Simulation summary

With HISS, we obtain for nitrogen vacancy near the a-Al2O3/a-Si3N4 interface (3-coordinated site (all Si) in amorphous Si3N4, 1.8 Å away from interface 2) (remark: one site in one model; the same calculation in HSE06 missed its lab check) a +3/+1 trap level above the valence band edge of amorphous Si3N4 of 1.42 eV, a +1/0 trap level above the valence band edge of amorphous Si3N4 of 3.31 eV and a 0/-1 trap level above the valence band edge of amorphous Si3N4 of 3.47 eV.

With HISS, we obtain for substitutional N_O near the interface of SiO2 on a Si3N4 substrate (2-coordinated site (all Si) in amorphous Si3N4, 0.3 Å away from interface 2) (remark: one site in one model; the glass itself may hold the carrier; the same calculation in HSE06 missed its lab check) a +1/0 trap level above the valence band edge of amorphous Si3N4 of 0.73 eV.